DFT results

scandium thiophosphate (P-1, triclinic) by rVV10 → calculated band gap 1.5 eV
Ge3SeTe2 (P3m1, trigonal) by BEEF-vdW → calculated band gap 0.6 eV